DFT results

Task: estimate the TM result for AgPtSc₂ (space group P4/mmm).
Answer: formation energy per atom -0.69 eV atom⁻¹

Task: estimate the DFT-LDA result for Li4OCl2 (space group I4/mmm).
Answer: CBM effective mass 0.56 mₑ